First-principles data

We ran r2SCAN+U on a CrFMoO4(101) slab in P4/nmm (top layer a half layer of O, then a half layer of F, a half layer of O and Mo, from the bulk band edges) and found that its electron affinity is 5.86 eV. We ran r2SCAN+rVV10 on the (001) surface of CaN2F2 in C2/m (ending in N over N, from the bulk band edges) and found that its electron affinity is 2.54 eV. We ran r2SCAN meta-GGA on an Al2O4Pb(010) slab in Ama2 (top layer Pb, then 2 O, from the bulk band edges) and found that its electron affinity is 1.72 eV. When a NiSi64(110) slab in P-43m (top layer 16 Si, then 16 Si and 16 Si, from the bulk band edges) is calculated with HSE06 hybrid DFT, the electron affinity is 4.55 eV. When an AsS6Sb3(010) slab in Pmc21 (top layer S, then As, S, S and Sb, from the bulk band edges) is calculated with HSE06 hybrid DFT, the electron affinity is 5.27 eV. When a Ba2GeP2(11-1) slab in P21/c (top layer P, then Ba, from the bulk band edges) is calculated with r2SCAN+rVV10, the electron affinity is 2.32 eV. When a Ba2Cl7Er(010) slab in P21/c (top layer Cl, then Ba, from the bulk band edges) is calculated with r2SCAN+rVV10 (remark: 4f levels left out), the electron affinity is 1.83 eV. We ran r2SCAN+rVV10 on the (0001) surface of Bi4As2S3 in P-3m1 (ending in S over Bi, from the bulk band edges) and found that its electron affinity is 5.26 eV. When a Cd7MgTe8(210) slab in F-43m (top layer a half layer of Te, then MgCd3, from the bulk band edges) is calculated with r2SCAN+rVV10, the electron affinity is 4.70 eV. When a Cu2Ga2STe3(11-1) slab in C2 (top layer GaTe, then Te, from the bulk band edges) is calculated with r2SCAN+rVV10, the electron affinity is 4.10 eV. We ran r2SCAN meta-GGA on an Ag2AlBS4(101) slab in I-4 (top layer Ag, then S, from the bulk band edges) and found that its electron affinity is 3.13 eV. We ran r2SCAN meta-GGA on a Ba6Bi2O18Te3(001) slab in Immm (top layer 2 O, then BiTeO2, from the bulk band edges) and found that its electron affinity is 3.53 eV. When a La2O11Te4(101) slab in C2/c (top layer Te, then O, from the bulk band edges) is calculated with r2SCAN meta-GGA, the electron affinity is 1.93 eV. When a Cu2GaInTe4(101) slab in I-4 (top layer Cu, then Te, from the bulk band edges) is calculated with HSE06 hybrid DFT, the electron affinity is 3.92 eV. When an As2OSr4(101) slab in I4/mmm (top layer SrO, then Sr, from the bulk band edges) is calculated with HSE06 hybrid DFT, the electron affinity is 0.68 eV. We ran r2SCAN+rVV10 on a Ba2BrP7(010) slab in P21/m (top layer a half layer of P, then P, Ba2P3Br, P, 2 P and P, from the bulk band edges) and found that its electron affinity is 3.20 eV. We ran r2SCAN+rVV10 on the (010) surface of Pb3Bi2S6 in C2/m (ending in Pb3Bi2S6 over Pb3Bi2S6, from the bulk band edges) and found that its electron affinity is 4.19 eV. When a Cu2Mn3NiO8(01-12) slab in R-3m (top layer Cu, then Mn2O4, from the bulk band edges) is calculated with HSE06 hybrid DFT, the electron affinity is 4.27 eV. When an As3In4P(100) slab in P-43m (top layer a half layer of As, then 2 In, from the bulk band edges) is calculated with r2SCAN+rVV10, the electron affinity is 4.82 eV. We ran r2SCAN meta-GGA on a Ba3F3N(100) slab in P21/m (top layer F, then Ba, from the bulk band edges) and found that its electron affinity is 0.76 eV. We ran r2SCAN+U on an inverse trirutile Cr2O6Te(001) slab (top layer a half layer of TeO2, then CrO2, from the bulk band edges) and found that its electron affinity is 4.02 eV. We ran r2SCAN meta-GGA on the (021) surface of Mg2PdF8 in C2/m (ending in F over MgF2, from the bulk band edges) and found that its electron affinity is 7.56 eV. We ran r2SCAN+rVV10 on a Ba2Cl7Gd(102) slab in P21/c (top layer 2 Cl, then Cl, from the bulk band edges) and found that its electron affinity is 3.82 eV. When the (001) surface of Cr(SO4)F in C2/c (ending in half a plane of Cr over O, from the bulk band edges) is calculated with r2SCAN+U, the electron affinity is 6.10 eV. We ran HSE06 hybrid DFT on the (110) surface of Cu2CdSiTeS3 in Cm (ending in half a plane of Cd over S, from the bulk band edges) and found that its electron affinity is 4.06 eV. When an AlCa2O6Sb(001) slab in P21/c (top layer Ca2O2, then 2 O, from the bulk band edges) is calculated with HSE06 hybrid DFT, the electron affinity is 0.39 eV. When a Cl3CuRb(001) slab in C2/c (top layer Cl, then Cu, from the bulk band edges) is calculated with HSE06 hybrid DFT, the electron affinity is 5.61 eV. We ran HSE06 hybrid DFT on a MgO7V3(100) slab in Pnma (top layer Mg, then 2 O, O and 2 V, from the bulk band edges) and found that its electron affinity is 1.69 eV. We ran HSE06 hybrid DFT on the (01-14) surface of TlAl(SO4)2 in P-3m1 (ending in 2 O over O, from the bulk band edges) and found that its electron affinity is 1.04 eV. We ran r2SCAN meta-GGA on the (110) surface of Cu4CdZnSn2S8 in P-42m (ending in Cu4S4 over CdZnSn2S4, from the bulk band edges) and found that its electron affinity is 5.38 eV. When the (100) surface of BaGa2B2O7 in Cmcm (ending in half a plane of BaO over B, from the bulk band edges) is calculated with r2SCAN meta-GGA, the electron affinity is 1.18 eV. We ran r2SCAN meta-GGA on a (100) slab of natrolite (Na2Al2Si3O10·2H2O) (top layer a half layer of O, then SiOH, a half layer of O and O, from the bulk band edges) and found that its electron affinity is 2.11 eV.